DFT results

## rhombohedral ordered In$_{0.5}$Al$_{0.5}$ (R$\bar{3}$m, rhombohedral)
RPBE results
DOS within ~0.2 eV of E$_F$: 0.461 states/eV per atom
mean Fermi speed: 13.13 10⁵ m/s

## orthorhombic TiNbSi$_4$ (Amm2, orthorhombic)
DFT (PBEsol) results
DOS within ~0.2 eV of E$_F$: 0.414 states/eV per atom

## hcp Re, (0001) in-plane biaxial strain of +0.75%
DFT-LDA results
DOS within ~0.2 eV of E$_F$: 0.811 states/eV per atom
E$_{strain}$: 3.592 meV atom⁻¹
half-trace of the in-plane stress tensor (compression negative): 5.671 GPa

## cubic VCo$_3$N (Pm$\bar{3}$m, cubic)
DFT (PBE) results
remark: doubtful
DOS within ~0.2 eV of E$_F$: 1.078 states/eV per atom
spin polarisation near the Fermi level: 35.99 %